According to LDA, Au5Ag [P-6m2] (remark: doubtful) has a DOS near E$_{F}$ (about ±0.4 eV) of 0.297 states/eV per atom.

At the PBEsol level, Cu$_{5}$In$_{2}$Ni [P4/mmm, tetragonal] shows a DOS near E$_{F}$ (about ±0.4 eV) of 0.390 states/eV per atom.

At the BEEF-vdW level, AlBIr$_{3}$Y [P6$_{3}$/mmc, hexagonal] shows a DOS near E$_{F}$ (about ±0.4 eV) of 0.477 states/eV per atom, a G$_{H}$ of 94.11 GPa, a Hill Young's modulus E$_{H}$ of 243.0 GPa, a Poisson's ratio (Voigt–Reuss–Hill average) of 0.291, a longitudinal acoustic velocity (polycrystalline average) of 5.063 km/s and a transverse elastic wave velocity in the polycrystal of 2.748 km/s.

According to PBEsol, Ag$_{3}$Yb$_{5}$ [Fmmm, orthorhombic] (remark: doubtful: the average over energy may be far from the value at the Fermi level itself, and can even change the other way) has a DOS near E$_{F}$ (about ±0.4 eV) of 6.795 states/eV per atom.

At the PBEsol level, antimony substituting for platinum (SbPt) in BPt$_{2}$ [P6$_{3}$/mmc, hexagonal] (1 in 16) shows a DOS near E$_{F}$ (about ±0.4 eV) of 0.397 states/eV per atom.

At the rVV10 level, iodine substituting for sulfur (IS) (site 3 of 5) in Hf$_{3}$S$_{5}$Te [P3m1, trigonal] (1 in 20) shows a DOS near E$_{F}$ (about ±0.4 eV) of 0.289 states/eV per atom.

According to PBEsol, molybdenum substituting for iron (MoFe) (site 1 of 2) in Fe$_{4}$MnNi$_{15}$ [P4/mmm, tetragonal] (25% Mo) has a DOS near E$_{F}$ (about ±0.4 eV) of 0.899 states/eV per atom, a spin polarization near E$_{F}$ of -29.87 %, a net spin magnetic moment per cell of 19.04 μ_B and a largest on-site spin moment of 3.330 μ_B.

At the WC level, a neutral carbon vacancy defect (VC) (next to 1 Hf and 5 Ti) in ordered Hf$_{0.5}$Ti$_{0.5}$C [P4/nmm, tetragonal] (32-atom cell) shows a DOS near E$_{F}$ (about ±0.4 eV) of 0.229 states/eV per atom.

According to SOGGA, GaHf$_{3}$O [Cmcm, orthorhombic] has a DOS near E$_{F}$ (about ±0.4 eV) of 0.498 states/eV per atom.

At the r2SCAN level, Nb substituting for Zr in Zr4AuAs [P4/mcc] (1 in 16) shows a DOS near E$_{F}$ (about ±0.4 eV) of 0.719 states/eV per atom.

At the HISS level, CaMgY$_{2}$ [P4mm, tetragonal] shows a DOS near E$_{F}$ (about ±0.4 eV) of 1.088 states/eV per atom.

At the HSEsol level, Pb substituting for Sn in ZnSnBi2 [I-42d] (1 in 8) shows a DOS near E$_{F}$ (about ±0.4 eV) of 0.090 states/eV per atom.

According to r2SCAN, zirconium substituting for barium (ZrBa) (site 1 of 2) in Ba$_{2}$CuPt [R3m, rhombohedral] (1 in 14) has a DOS near E$_{F}$ (about ±0.4 eV) of 0.731 states/eV per atom.

At the r2SCAN level, CS$_{3}$Sc$_{4}$ [I4/mmm, tetragonal] shows a DOS near E$_{F}$ (about ±0.4 eV) of 0.347 states/eV per atom.

At the PBEsol level, silver substituting for cobalt (AgCo) (next to 8 Fe and 4 Pt) in Co$_{3}$Fe$_{6}$Ni$_{3}$Pt$_{4}$ [Cmmm, orthorhombic] (1 in 6) shows a DOS near E$_{F}$ (about ±0.4 eV) of 0.845 states/eV per atom, a spin polarization near E$_{F}$ of -40.19 %, a net spin magnetic moment per cell of 49.05 μ_B and a largest on-site spin moment of 2.891 μ_B.

According to r2SCAN, a neutral ruthenium-on-copper antisite defect (RuCu) (site 3 of 3) in Cu$_{5}$RuTi$_{6}$ [Cm, monoclinic] (36-atom cell) has a DOS near E$_{F}$ (about ±0.4 eV) of 0.774 states/eV per atom.

At the r2SCAN level, a neutral Ge-on-Si antisite in CaIr2SiGe [P4/nmm] (30-atom cell) shows a DOS near E$_{F}$ (about ±0.4 eV) of 0.412 states/eV per atom.

According to r2SCAN, Cu4Al [P213] has a DOS near E$_{F}$ (about ±0.4 eV) of 0.266 states/eV per atom.

According to PBEsol, tin substituting for indium (SnIn) (site 5 of 5) in Al$_{2}$As$_{4}$In$_{5}$N$_{3}$ [R3m, rhombohedral] (1 in 15) has a DOS near E$_{F}$ (about ±0.4 eV) of 0.087 states/eV per atom.

According to TM, a neutral indium vacancy defect (VIn) in C$_{2}$GaInNb$_{4}$ [P-6m2, hexagonal] (32-atom cell) has a DOS near E$_{F}$ (about ±0.4 eV) of 0.460 states/eV per atom.

According to r2SCAN, CaNbO$_{3}$ [R3c, rhombohedral] has a DOS near E$_{F}$ (about ±0.4 eV) of 0.333 states/eV per atom.

At the HSE06 level, ruthenium substituting for aluminum (RuAl) (site 1 of 3) in h-Al$_{2}$Ti (12.5% Ru) shows a DOS near E$_{F}$ (about ±0.4 eV) of 0.506 states/eV per atom.

According to SCAN+rVV10, a neutral yttrium vacancy defect (VY) in AsPt$_{5}$Y [P4/mmm, tetragonal] (28-atom cell) has a DOS near E$_{F}$ (about ±0.4 eV) of 0.383 states/eV per atom.

According to OFR2, HfNb2C2 [C2/m] has a DOS near E$_{F}$ (about ±0.4 eV) of 0.336 states/eV per atom.